a-Hf–Ti–O (24 at.% Hf, 9.3 at.% Ti and 66.7 at.% O) was studied in r2SCAN with HSE06's shift (remark: a learned potential made the glass), where its calculated Tauc gap equals 4.21 eV and its refractive index at 633 nm equals 2.191.
a-Sb2S3 was studied in r2SCAN with HSE06's shift (remark: a learned potential made the glass; this method failed a lab check: Tauc gap, between like materials), where its calculated Tauc gap equals 2.04 eV.
Within r2SCAN with HSE06's shift, a-Al–Y–O (34.4 at.% Al, 5.6 at.% Y and 60 at.% O) (remark: a learned potential made the glass) is found to have a calculated Tauc gap of 5.77 eV and a refractive index at 633 nm of 1.714.
a-Si–B–Ca–O (21 at.% Si, 11 at.% B, 4.8 at.% Ca and 63.2 at.% O) was studied in r2SCAN with HSE06's shift (remark: a learned potential made the glass), where its calculated Tauc gap equals 7.10 eV and its refractive index at 633 nm equals 1.498.